Calculated properties

a free-standing (101) film of 6 cation layers cut from tetragonal (P42/nmc) Hf0.5Zr0.5O2, indexed on a 3.6 × 3.6 × 5.2 Å cell, Hf and Zr in alternate planes, with 2 H2O taken up on each face, doped with 2 Y for Hf and 1 O vacancy per 45 Å² cell, dopants in the second cation layer at the face with the higher vacuum level before doping by r2SCAN on r2SCAN+rVV10 geometries (remark: the same calculation in r2SCAN+rVV10 missed its lab check) => yttrium segregation energy with respect to the slab center (negative values favor segregation) -0.089 eV per Y
polar o-phase (Pca21) ZrO₂ (111) film with 6 layers of metal ions and vacuum on both sides, polar axis c, 1 OH⁻ on the positive face and 1 H⁺ on the negative face, with 2 Y for Zr and 1 O vacancy per 46 Å² cell, dopants in the outermost cation layer at the negative face by PBEsol on r2SCAN+rVV10 geometries (remark: the same calculation in r2SCAN+rVV10 missed its lab check; includes a lasting rearrangement of the host) => yttrium segregation energy with respect to the slab center (negative values favor segregation) -0.598 eV per Y
7-cation-layer free-standing (0001) slab of hexagonal wurtzite AlN (P63mc), 2×2 supercell, 3 × (OH⁻ on the +P face, H⁺ on the −P face), 1 Y_Al per 33 Å² cell in the outermost +P cation layer by r2SCAN+rVV10 (remark: this method missed its lab check; includes a lasting rearrangement of the host) => yttrium segregation energy with respect to the slab center (negative values favor segregation) -3.795 eV per Y